DFT results

Within DFT-HSE06, a neutral Y antisite on the In site in InNi2Y [P63/mmc] (32-atom cell) is found to have a density of states within about 0.4 eV of the Fermi level of 0.502 states/eV per atom.
CuHf6Zn5 [Immm] was studied in mBEEF (remark: doubtful: it includes the strain energy of another functional's geometry), where its formation energy equals -0.20 eV per atom.
Within HSE12s, LuPo2Tl [R-3m] is found to have a theoretical band gap of 0.82 eV.
Within DFT-HSE06, a Ta substitutional on Nb (next to 13 Nb and 1 Pd) in Nb2Pd [P4/nmm] (1 in 16) is found to have a substitution energy of -0.02 eV.